First-principles data

Hg3 Mg1 Te4 (space group P-43m), V_Hg defect | HSE (remark: further charges may be stable) | (2+/0) transition level above the valence band 0.12 eV | (2+/0) transition level below the conduction band 0.65 eV | (0/2-) transition level above the valence band 0.40 eV | (0/2-) transition level below the conduction band 0.37 eV
tetragonal strontium tungstate, Nb_W defect | r2SCAN with HSE06 band edges (remark: further charges may be stable) | (0/-) acceptor level above the valence band 1.78 eV | (0/-) acceptor level below the conduction band 4.27 eV
B1 S3 Tl3 (space group P21/m), Tl_i defect | r2SCAN with HSE06 band edges (remark: From another starting structure this defect rearranged the whole cell, so a lower form exists, its energies are upper limits, and its levels may be wrong) | (+/0) donor level above the valence band 1.50 eV | (+/0) donor level below the conduction band 0.25 eV
monoclinic WO3 (space group P21/c), Mo on W's site, site 4e at 0.47 0.53 0.72 | r2SCAN with HSE06 band edges (remark: Its formation energy is below zero at every Fermi level, so either the crystal takes up this defect in bulk, or a competing phase that would limit it isn't listed) | (2+/0) transition level above the valence band 0.63 eV | (2+/0) transition level below the conduction band 2.27 eV
Be1 Cd3 Te4 (space group I-42m), H_i defect | r2SCAN+rVV10 with HSE06 band edges | (+/-) transition level above the valence band 0.84 eV | (+/-) transition level below the conduction band 1.23 eV
Cu2Ga2SeS3 (space group C2), interstitial H | r2SCAN with HSE06 band edges (remark: further charges may be stable) | (+/-) transition level above the valence band 1.16 eV | (+/-) transition level below the conduction band 0.77 eV
Ga6 O14 Sr5 (space group P21/c), V_Ga defect, site 4e at 0.39 0.06 0.21 | r2SCAN with HSE06 band edges (remark: further charges may be stable) | (3+/2+) triple donor level above the valence band 0.39 eV | (3+/2+) triple donor level below the conduction band 4.38 eV | (2+/+) double donor level above the valence band 0.83 eV | (2+/+) double donor level below the conduction band 3.93 eV | (+/-) transition level above the valence band 1.55 eV | (+/-) transition level below the conduction band 3.21 eV
Ag1 Ga1 Se1 Te1 (space group Cc), Sr_Ag defect | HSE | (+/0) donor level above the valence band 1.28 eV | (+/0) donor level below the conduction band 0.01 eV
KDyS2 (space group R-3m), Zr on Dy's site | DD-RSH-CAM (remark: further charges may be stable; 4f levels left out) | (+/0) donor level above the valence band 3.15 eV | (+/0) donor level below the conduction band 0.81 eV | (0/-) acceptor level above the valence band 3.86 eV | (0/-) acceptor level below the conduction band 0.11 eV
Cu2GaAlTe4 (space group I-4), Si on Ga's site | r2SCAN+rVV10 with HSE06 band edges | (+/0) donor level above the valence band 1.12 eV | (+/0) donor level below the conduction band 0.47 eV | (0/-) acceptor level above the valence band 1.13 eV | (0/-) acceptor level below the conduction band 0.45 eV
As4 Ga2 Si1 Zn1 (space group I-42m), V_Ga defect | HSE (remark: further charges may be stable) | (-/2-) double acceptor level above the valence band 0.58 eV | (-/2-) double acceptor level below the conduction band 1.10 eV | (2-/3-) triple acceptor level above the valence band 1.01 eV | (2-/3-) triple acceptor level below the conduction band 0.67 eV
Br1 Cl3 Mg2 (space group R-3m), V_Cl defect | r2SCAN+rVV10 with HSE06 band edges (remark: further charges may be stable) | (+/0) donor level above the valence band 4.45 eV | (+/0) donor level below the conduction band 2.07 eV | (0/-) acceptor level above the valence band 5.04 eV | (0/-) acceptor level below the conduction band 1.48 eV
Ga7 Se10 (space group R32), Br_Se defect, site 9d at 0.59 0 0 | r2SCAN+rVV10 with HSE06 band edges (remark: further charges may be stable) | (+/-) transition level above the valence band 1.83 eV | (+/-) transition level below the conduction band 0.72 eV
vanadium(V) oxide (space group Pnma), Mo_V defect, site 4c at 0.37 0.25 0.02 | HSE | (+/0) donor level above the valence band 2.68 eV | (+/0) donor level below the conduction band 0.88 eV
hafnium orthosilicate (space group I41/amd), F_O-P_Si complex | HSE (remark: some electrons of F_O–P_Si(-6) may be the host's own; F_O–P_Si(-6) may not be converged; the host may rearrange around F_O–P_Si(-6)) | (4-/6-) transition level above the valence band 6.95 eV | (4-/6-) transition level below the conduction band 0.29 eV
monoclinic HfO2 (space group P21/c), Mg on Hf's site next to Sr on Hf's site | r²SCAN (remark: the host may rearrange around Mg_Hf–Sr_Hf(0); the host may rearrange around Mg_Hf–Sr_Hf(-2)) | (0/2-) transition level above the valence band 0.37 eV